tetragonal germanium disulphide [I-42d], Fe-on-Ge substitution, 1 out of 16; SevenNet-0 (machine-learned potential); substitution energy 0.9 eV
beta′-molybdic oxide, Cu-on-Mo substitution (site 2 of 2), 1 out of 8; WC (remark: doubtful: it includes the strain energy of another functional's geometry); substitution energy 11.5 eV
tetragonal RhPtCu6 [P4/mmm], Ni-on-Rh substitution, 1 out of 4; HSE06; substitution energy 0.1 eV
monoclinic La4RhIn [C2/c], Cd-on-In substitution, 1 out of 4; mBEEF (remark: doubtful: it includes the strain energy of another functional's geometry); substitution energy 0.6 eV